Calculated properties

amorphous multicomponent oxide with In, Ga and Zn cations in a mole ratio of 1:4:1, O atom (bonded to 2 Ga and 1 Zn; 3.42 Å from the defect) at an O vacancy (charge 0; the missing O was bonded to 3 Ga; nearest metals Ga at 1.6 Å, Ga at 1.7 Å, Ga at 2.4 Å, Ga at 2.8 Å and Ga at 3.2 Å) by r²SCAN (remark: such values missed their lab check; a learned potential made the glass) => electric quadrupole coupling constant C_Q of the O-17 nucleus 5.18 MHz, quadrupolar asymmetry parameter ηQ 0.70
amorphous InGaZnO4, O atom (bonded to 2 In, 1 Ga and 1 Zn; 2.73 Å from the defect) at an O vacancy holding one H (charge -1; as H on metal; the missing O was bonded to 1 In and 2 Zn; nearest metals Zn at 1.9 Å, In at 2.2 Å, Zn at 2.4 Å, Ga at 3.0 Å and Zn at 3.5 Å) by r²SCAN (remark: such values missed their lab check; a learned potential made the glass; metals trap two of the electrons, and in HSE06 such forms are almost never as stable as charge +1) => electric quadrupole coupling constant C_Q of the O-17 nucleus 2.38 MHz, quadrupolar asymmetry parameter ηQ 0.77
amorphous multicomponent oxide with In, Ga and Zn cations in a mole ratio of 1:1:2, O atom (bonded to 1 In, 1 Ga and 2 Zn; 3.34 Å from the defect) at interstitial H (charge +1; as a hydroxyl; nearest metals Ga at 2.4 Å, Zn at 2.5 Å, Zn at 2.6 Å, Zn at 2.8 Å and Ga at 2.9 Å) by HSE06 on r²SCAN geometries (remark: such values missed their lab check; a learned potential made the glass) => electric quadrupole coupling constant C_Q of the O-17 nucleus 3.32 MHz